Computed values

| compound | theory | remark | result |
|---|---|---|---|
| amorphous Sb25Ga6Si6Se63 | a learned potential | - | density 4.730 g/cm³; number density 33.098 atoms/nm³ |
| melt-quenched amorphous Hf24.7Sr17.9O37.3N20.1 | r2SCAN+rVV10 | a learned potential made the glass; this method failed its lab check; its conductivities tend to be low | Allen-Feldman thermal conductivity at 300 K 0.661 W/(m K); thermal diffusivity at 300 K 0.313 mm²/s |
| a-W-Zr-Ta (26 at.% Zr and 14 at.% Ta, balance W) | r2SCAN | a learned potential made the glass | density 14.375 g/cm³; mean coordination 12.693; mean bond length 2.985 Å; formation energy 0.269 eV/atom |
| melt-quenched amorphous Al19.2Hf19.2O50.5N11.1 | r2SCAN+rVV10 | a learned potential made the glass | Cahill-Pohl minimum thermal conductivity at 300 K 1.1 W/(m K); Cahill-Pohl minimum thermal conductivity at high temperature 1.2 W/(m K); longitudinal speed of sound 5.54 km/s; transverse speed of sound 2.99 km/s |